| formula | symmetry | case | method | density of states within about 0.2 eV of the Fermi level [states/eV per atom] |
|---|---|---|---|---|
| (110) ScAuCuGa surface | F-43m | 4.5 Å film | EV93 | 0.513 |